Calculated properties

Ba2PoMnO6(110) [Fm-3m], 5.8 Å film by DFT (r2SCAN) (remark: not the ground state) -> computed band-gap energy 1.6 eV
In2AsPS4Se4 [C2] by hybrid DFT (HSE06) -> computed band-gap energy 2.4 eV
Ti4W [P21/m] by hybrid DFT (HSE06) -> computed band-gap energy 0.0 eV
GeSSe [Pmm2], sheet, 2 layers by HISS -> computed band-gap energy 1.5 eV